CaMnS2O8 (C2/m) by B3LYP (remark: without LO-TO splitting) -> highest-frequency Γ mode without LO–TO splitting 1231 1/cm